Simulation summary

Calculations on FePd (iron palladium) [R3̄m] with MACE-MPA-0 (machine-learned potential) yield a lowest optical phonon frequency at Γ (imaginary shown as negative) of 102.0 cm^-1.
With r2SCAN, we obtain for Co on the Ni site (CoNi) in PtNiSi₂ [Pmc2₁] (1 of 8 replaced) a density of states N(E) averaged over approximately E_F ± 0.4 eV of 0.245 states/eV per atom.
With PBE, we obtain for the (001) face of rock salt potassium fluoride (13.5 Å thick film) an average nearest-neighbor distance ⟨d_NN⟩ of 2.693 Å, a film thickness (nucleus to nucleus) of 10.85 Å and a minimum interatomic distance of 2.683 Å.
Calculations on the (0001) face of 4H diamond (carbon) [P6₃/mmc] (12.4 Å layer with hydrogen surface passivation) with r2SCAN yield an ionization energy of 3.4 eV.
Calculations on Sc₆TaNbO₁₄ [C2] with r2SCAN yield a reciprocal of the direction-averaged inverse hole effective mass of 1.904 m0.
Calculations on the neutral Mg vacancy (VMg) (site 1 of 2) in Mg₄GeSiO₈ [P3m1] (supercell size: 28 atoms) with PBEsol yield a net spin magnetization integrated over the cell of 2 Bohr magnetons and a maximum site-projected spin moment of 0.305 Bohr magnetons.
With PBEsol, we obtain for rock salt lead selenide a unit cell dimension a of 6.106 Å, a ρ of 8.348 g cm⁻³, an average nearest-neighbor distance ⟨d_NN⟩ of 3.053 Å and an average distance from Pb to its 6 nearest neighbors of 3.053 Å. Measurements on it find a = 6.117 Å (cubic) and a density of 8.3 g/cm³ (rock salt, 300 K).
With PBEsol, we obtain for the (010) face of BaSeS [Cc] (9.9 Å thick film) a calculated smallest direct gap of 1.216 eV.
With SevenNet-0 (machine-learned potential), we obtain for SnGeSb2Se2Te3 [Cm] a maximum zone-centre phonon frequency ω_max of the modelled cell of 156.3 cm^-1.
Calculations on a neutral Ta vacancy (next to 3 C and 3 N) in Ta2Nb2CN3 [P3m1] (32-atom cell, from the pure elements) with r2SCAN yield an E_form of 4.0 eV.
Calculations on Sn₃SiC₄ [P4̄3m] with MACE-MPA-0+D3(BJ) (machine-learned potential) yield a bulk modulus of 172 GPa.
With PBE, we obtain for the (010) face of MgZn₂SeTe₂ [Imm2] (4.3 Å thick film) (remark: doubtful: it includes the strain energy of another functional's geometry) a surface energy of 0.2 J/m^2.
With HSE06@PBE, we obtain for the neutral O vacancy (VO) (site 2 of 8) in SnSi₂GeO₈ [P1] (supercell size: 24 atoms) a calculated widest band gap in the vicinity of the Fermi level of 5.077 eV and a calculated HOMO-LUMO energy gap ΔE_HL of 5.077 eV.
Calculations on the neutral O vacancy (VO) (next to 1 Hf and 1 Zr) in HfZr₃O₈ [I4̄2m] (24-atom simulation cell, with respect to the elemental phases) with PBEsol (remark: doubtful: it includes the strain energy of another functional's geometry) yield an E_form of 6.2 eV.
Calculations on a freestanding sheet of monoclinic indium monoselenide (1 monolayer) with PBE+D3(BJ) yield a cleaving energy of 0.5 J/m^2.
Calculations on Ga₃PAsSb [P3m1] with LDA yield a unit cell dimension a of 4.022 Å and a c lattice constant of 9.886 Å.
Calculations on the (001) face of LuGaO₃ [C2/m] (17.9 Å thick film) with HSE06 yield a calculated smallest direct gap of 3.268 eV.
With r2SCAN, we obtain for Ru₂CoCuAl₈ [P4/mmm] an E_f of -0.4 eV atom⁻¹.
Calculations on the (100) face of KAgTe [P4/nmm] (14.2 Å thick film) with HSE06 yield an ionization energy of 4.0 eV.
Calculations on Pb on the In site (PbIn) in ScInN₂ [R3̄m] (in-plane biaxial strain of -2%, (0001) orientation (pseudocubic {111}), 1-in-7 substitution) with HSE06 (remark: doubtful: a missing or small moment may come from starting with too little spin, or none) yield a calculated widest band gap in the vicinity of the Fermi level of 1.431 eV, a calculated HOMO-LUMO energy gap ΔE_HL of 0.000 eV, a net spin magnetization integrated over the cell of 0.000 Bohr magnetons and a maximum site-projected spin moment of 0.000 Bohr magnetons.
With rVV10, we obtain for the (110) surface of Cs2PdPt2Se4 [Fmmm] (11.4 Å film) (remark: doubtful: it includes the strain energy of another functional's geometry) a surface energy of 0.8 J/m^2.
With PBEsol, we obtain for the (001) face of alpha-molybdenum digermanide (12.8 Å thick film) a work function φ of 4.0 eV.
Calculations on Ge₃ZnO₄ [Cmmm] with MACE-MPA-0 (machine-learned potential) yield a Debye temperature from elastic constants of 317.6 K.
Calculations on the (100) face of In₂Al₃As₅ [I4̄m2] (6.2 Å thick film) with PBEsol yield an average nearest-neighbor distance ⟨d_NN⟩ of 2.501 Å, a film thickness (nucleus to nucleus) of 4.739 Å and a minimum interatomic distance of 2.451 Å.